{"compound": "4H-SiC", "space_group": "P63mc", "system": "interstitial Pt, 4H polytype, charge +1, spin 1/2, about C1 symmetry", "method": "PBEsol on HSE06 geometries", "N↑ − N↓ summed over all C atoms [electrons]": 0.69, "N↑ − N↓ summed over all Pt atoms [electrons]": 0.14, "N↑ − N↓ summed over all Si atoms [electrons]": 0.17}